Simulation summary

tetragonal NiRhHg4 in I4/mmm was studied in HSE, where its density of states within about 0.4 eV of the Fermi level equals 0.315 states/eV per atom and its highest zone-centre vibration of the computed cell equals 204.6 cm⁻¹.
cubic SnZnRhRu in F-43m was studied in RPA@r²SCAN, where its formation energy equals -0.4 eV/atom.
monoclinic ZnAg2SiS4 in Pc (under uniaxial strain of -1% in the [001] direction) was studied in HSE, where its longest distance from Ag to its first shell of neighbours equals 2.625 Å and its mean transverse strain equals 0.348 %.
trigonal Ga2Au2ScY in P-3m1 was studied in PET-OMAD-S (machine-learned potential), where its formation energy equals -0.8 eV/atom.